Formula; System; Functional; Remark; Formation energy, charge state +2 [eV]
an O vacancy near the interface of amorphous HfO2 on amorphous InGa3Zn2O8; 1.4 Å into the amorphous InGa3Zn2O8 from interface 1, at a site bonded to 2 Ga + 1 Hf, Fermi level at the VBM of amorphous InGa3Zn2O8, against O2 molecules; DFT (r2SCAN); "one site in one model; includes a wider rearrangement of the stack; not converged with the cell's size; a lower structure may be missing; not checked against measurements"; -1.66